Cd1 Li3 (No. 225), -1.5% uniaxial deformation along [111] | PBEsol | lattice constant a 6.547 Å | density 3.154 g/cm³ | mean distance to the nearest neighbour 2.798 Å | shortest distance from Li to its first shell of neighbours 2.796 Å | longest distance from Li to its first shell of neighbours 2.848 Å | mean transverse strain 0.328 %
W3AlC2 (P63/mmc) | r²SCAN+rVV10 (remark: doubtful: it includes the strain energy of another functional's geometry) | formation energy 0.1 eV/atom
Bi1 I1 Te1 (No. 14) | PBE+D3(BJ) | density 6.719 g/cm³ | mean distance to the nearest neighbour 3.003 Å | lattice constant a 7.394 Å | lattice constant b 8.708 Å | lattice constant c 7.619 Å | β of the conventional cell 110.9 °; vs experiment: Bi1 I1 Te1 (P3m1): density = 6.91 g/cm³
As2 Ga3 P1 (No. 9), +2.25% (010) biaxial strain, out-of-plane dimension fixed | GLLB-SC | hole mass (harmonic mean over directions) 0.137 m_e